Calculated properties

Formula  Space group  Case  Functional  Remark  Result
alpha-Ga2O3  R-3c  B on the Ga site, q = +4, B relaxed off-site, no electron–phonon scattering, defect density 1e20 cm⁻³  PBEsol (partly with r²SCAN force constants) + T-matrix and Boltzmann transport  the same calculation in r2SCAN missed its lab check on dopants that give free carriers; the defect's scattering is probably a little low; rough, as an atom is too loosely held to be harmonic  phonon thermal conductivity normal to the c-axis at 300 K 8.54 W/m-K; lattice thermal conductivity along the c axis at 300 K 9.89 W/m-K
zircon-type ZrSiO4  -  pair made of Y on the Zr site and P on the Si site, charge +1, spin 1/2, about Cs symmetry, nucleus: O with 1 Si at 1.69 Å, 1 Zr at 2.28 Å and 1 Y at 2.50 Å, with the most spin  PBEsol on HSE06 geometries  -  isotropic ¹⁷O hyperfine constant A_iso -13.1 MHz; ¹⁷O anisotropic HFCC A_aniso (A∥ = A_iso + 2A_aniso) -50.8 MHz; e²qQ/h for ¹⁷O -4.10 MHz; ∫(ρ↑ − ρ↓) dV over the atom's Voronoi cell 0.346 electrons
hexagonal La2O3  P-3m1  Hf on La's site next to interstitial O, charge +2, spin 1/2, about C1 symmetry, nucleus: Hf with 6 O at 2.05 to 2.27 Å, part of the defect, 3.2 Å from the atom with the most spin  DD-PBE0 on HSE06 geometries  -  ∫(ρ↑ − ρ↓) dV over the atom's Voronoi cell -0.010 electrons
gaseous EtSH  -  name: ethanethiol  G0W0@ωB97X-D3(BJ)//ωB97X-D3(BJ)  -  vertical ionization energy from occupied level 7 (counted from the HOMO, degenerate levels as one) 16.3 eV